Calculated properties

We ran r²SCAN+U with 0 eV on Cr on the (011) surface of MgCrO4 (Cmcm) (on: cation, u: Cr 0) and found that its NH3 adsorption energy (ΔE_ads) at a cationic metal or metalloid center is -1.15 eV.
We ran r²SCAN+U on the (110) face of nickelous oxide (Fm-3m) (on: cation) (remark: with the NH3 split) and found that its NH3 adsorption energy (ΔE_ads) at a cationic metal or metalloid center is -2.30 eV.
We ran r²SCAN+U on the (10-1) face of V4Ga2O9 (C2/c) and found that its NH3 adsorption energy (ΔE_ads) at a cationic metal or metalloid center is -1.40 eV.
When the (001) face of ordered Hf0.25Zr0.75O2 (I-42m) is calculated with DFT-r2SCAN, the NH3 adsorption energy (ΔE_ads) at a cationic metal or metalloid center is -1.06 eV.
We ran DFT-r2SCAN on the (31-1) face of ordered Sr0.25Ca0.75O (C2/m) and found that its NH3 adsorption energy (ΔE_ads) at a cationic metal or metalloid center is -0.53 eV.
We ran DFT-r2SCAN on the (211) face of pyrochlore gadolinium titanate (on: cation) (remark: with the NH3 split) and found that its NH3 adsorption energy (ΔE_ads) at a cationic metal or metalloid center is -2.61 eV.
We ran r²SCAN+U on the (110) face of NiBi2O6 (P42/mnm) (remark: with the NH3 split) and found that its NH3 adsorption energy (ΔE_ads) at a cationic metal or metalloid center is -1.67 eV.
When the (110) face of CoY3O6 (Cmc21) is calculated with r²SCAN+U, the NH3 adsorption energy (ΔE_ads) at a cationic metal or metalloid center is -1.05 eV.
We ran r²SCAN+U on the (100) face of nickel orthogermanate (Fd-3m) (remark: with the NH3 split) and found that its NH3 adsorption energy (ΔE_ads) at a cationic metal or metalloid center is -1.67 eV.
When the (100) surface of spinel CdCr2O4 (Fd-3m) is calculated with r²SCAN+U, the NH3 adsorption energy (ΔE_ads) at a cationic metal or metalloid center is -1.28 eV.
We ran r²SCAN+U on the (110) face of nickel metasilicate (C2/c) and found that its NH3 adsorption energy (ΔE_ads) at a cationic metal or metalloid center is -1.25 eV.
We ran r²SCAN+U on the (100) face of V2TiO4 (Fd-3m) (on: cation) and found that its NH3 adsorption energy (ΔE_ads) at a cationic metal or metalloid center is -1.18 eV.
When the (001) face of t-zirconium(IV) oxide is calculated with DFT-r2SCAN, the NH3 adsorption energy (ΔE_ads) at a cationic metal or metalloid center is -1.01 eV.
When the (100) face of CdAg2SiO4 (I-4) is calculated with DFT-r2SCAN, the NH3 adsorption energy (ΔE_ads) at a cationic metal or metalloid center is -1.09 eV.
When the (10-11) face of ilmenite-type zinc metatitanate (on: cation) is calculated with r²SCAN+U (remark: with the NH3 split), the NH3 adsorption energy (ΔE_ads) at a cationic metal or metalloid center is -1.41 eV.
We ran DFT-r2SCAN on the (100) face of TiPbO4 (I41md) and found that its NH3 adsorption energy (ΔE_ads) at a cationic metal or metalloid center is -1.42 eV.
We ran r²SCAN+U on the (100) face of dinickel orthosilicate spinel and found that its NH3 adsorption energy (ΔE_ads) at a cationic metal or metalloid center is -1.45 eV.
We ran r²SCAN+U on the (101) face of V3CaO8 (C2/m) and found that its NH3 adsorption energy (ΔE_ads) at a cationic metal or metalloid center is -1.45 eV.
We ran DFT-r2SCAN on the (001) face of BST 50/50 (P4/mmm) and found that its NH3 adsorption energy (ΔE_ads) at a cationic metal or metalloid center is -1.06 eV.
When the (100) face of Ruddlesden–Popper Mn2Ca3O7 (Cmc21) is calculated with r²SCAN+U, the NH3 adsorption energy (ΔE_ads) at a cationic metal or metalloid center is -0.62 eV.
We ran r²SCAN+U on the (100) face of NiBiO4 (I41md) and found that its NH3 adsorption energy (ΔE_ads) at a cationic metal or metalloid center is -1.36 eV.
We ran DFT-r2SCAN on the (10-10) surface of Ba3Sc2WO9 (P-3m1) (remark: with the NH3 split) and found that its NH3 adsorption energy (ΔE_ads) at a cationic metal or metalloid center is -1.31 eV.
When the (010) face of Zn2CdO3 (Cmc21) (on: cation) is calculated with DFT-r2SCAN, the NH3 adsorption energy (ΔE_ads) at a cationic metal or metalloid center is -1.27 eV.
When the (010) face of MoYO3 (Pnma) (on: cation) is calculated with r²SCAN+U, the NH3 adsorption energy (ΔE_ads) at a cationic metal or metalloid center is -1.30 eV.
We ran r²SCAN+U with 4 eV on Mn on the (13-1) surface of LiAg3Mn2O6 (C2/m) (on: cation, u: Mn 4) and found that its NH3 adsorption energy (ΔE_ads) at a cationic metal or metalloid center is -1.04 eV.
When the (001) face of MoCa6O8 (Fm-3m) is calculated with r²SCAN+U, the NH3 adsorption energy (ΔE_ads) at a cationic metal or metalloid center is -0.70 eV.
When the (210) face of orthorhombic TiGd2O5 is calculated with DFT-r2SCAN, the NH3 adsorption energy (ΔE_ads) at a cationic metal or metalloid center is -1.08 eV.
We ran DFT-r2SCAN on the (100) face of SnHfO4 (Cmmm) and found that its NH3 adsorption energy (ΔE_ads) at a cationic metal or metalloid center is -1.66 eV.
We ran DFT-r2SCAN on the (100) face of gadolinium manganite (Pnma) and found that its NH3 adsorption energy (ΔE_ads) at a cationic metal or metalloid center is -1.12 eV.
When the (110) surface of inverse trirutile Cr2WO6 (P42/mnm) is calculated with r²SCAN+U (remark: with the NH3 split), the NH3 adsorption energy (ΔE_ads) at a cationic metal or metalloid center is -2.13 eV.
We ran r²SCAN+U on the (010) face of V2Ca3O7 (Cmc21) and found that its NH3 adsorption energy (ΔE_ads) at a cationic metal or metalloid center is -0.74 eV.
When the (100) face of VAlO3 (R-3) is calculated with r²SCAN+U, the NH3 adsorption energy (ΔE_ads) at a cationic metal or metalloid center is -1.35 eV.